{"formula": "orthorhombic AgRu₅Y₆(001) surface", "sg": "#71", "case": "21.5-Å-thick slab", "xc": "PET-MAD-S 1.6 (machine-learned potential)", "surface energy per unit area [J/m^2]": 1.74}
{"formula": "Co2NiAg", "sg": "I4/mmm", "case": "Ir substituting for Co, 1 in 18", "xc": "PBEsol", "ΔE_sub [eV]": 0.10}
{"formula": "rhombohedral BiSnFe₂O₆", "sg": "#146", "xc": "BEEF-vdW", "remark": "not the ground state", "N(E) within ~0.4 eV of E_F [states/eV per atom]": 0.451, "spin polarisation of the electronic states near the Fermi level [%]": -96.52, "highest spin moment of any atom [μ_B]": 3.825}
{"formula": "orthorhombic Cd₂ZnCuSc₃Si₂", "sg": "#38", "xc": "WC", "remark": "doubtful: it includes the strain energy of another functional's geometry", "formation enthalpy [eV per atom]": -0.53}
{"formula": "monoclinic Co₂Lu₃YMg₃", "sg": "#6", "xc": "OFR2", "remark": "doubtful: it includes the strain energy of another functional's geometry", "excess enthalpy over a mechanical mixture of P2/m Mg₃Y₄Co₂ and P2/m Mg₃Lu₄Co₂ [meV per atom]": 5.552}
{"formula": "rhombohedral AuPd₂RhSc₄(101̄0) surface", "sg": "#166", "case": "5.3-Å-thick slab", "xc": "HSE06", "WF [eV]": 3.34}
{"formula": "tetragonal Al₂La₄O", "sg": "#139", "xc": "PBEsol", "bulk elastic modulus [GPa]": 56}
{"formula": "monoclinic Nb₂AlScO₈", "sg": "#8", "case": "neutral vacancy on the Nb sublattice (5-fold site), cell size N_atoms = 36", "xc": "r2SCAN", "net μ_spin per cell [μ_B]": 5, "highest spin moment of any atom [μ_B]": 1.413}